Calculated properties

MgBa2P2 (Cmc2_1)
functional: r²SCAN+rVV10
CBM effective mass: 0.48 m_e

C5H5AgN2O2 (P2_1/c)
functional: DFT-HSE06
computed direct band gap: 5.26 eV
computed energy gap including spin-orbit interaction: 5.04 eV